First-principles data

formula, space group, system, method, z − z(unrelaxed terrace) [Å], d_min(Ag-Al) [Å]
Al, "Fm-3m, no. 225", "Ag impurity on the (111) surface, stepped (332) slab, no reconstruction, step type: B (close-packed, triangular microfacet), terrace width: 13.1 Å, coverage: 1 Ag per 8.5 Å of step, adatom site: terrace hcp", DFT (PBEsol), 1.88, 2.55